{"formula": "Si-terminated bare CoSi2(111) surface (outermost trilayer Si-Co-Si)", "case": "surface Co atom (bonded to 7 Si, and to S of the adsorbate; 0.7 Å below the adsorbate-free surface's top heavy atom) beside reacted COS (split into CO (on Co) and S (on Co and Si)), θ = 0.91 nm⁻²", "xc": "r2SCAN on r2SCAN+rVV10 geometries", "remark": "other products may be lower", "Bader effective charge of cobalt in the ground state [e]": -1.02, "Bader charge of Co with the core hole (hole charge included) [e]": -0.75}